Task: estimate the r²SCAN+rVV10 result for the etch step (*Si)SiHF2 + H2O(g) → *SiH + SiHF2(OH)(g) (H2O breaking the last Si-Si back bond) on Si(111) surface with each topmost Si atom bonded to one H atom (1.15 nm² supercell).
Answer: length of the new Si-H bond in the product 1.50 Å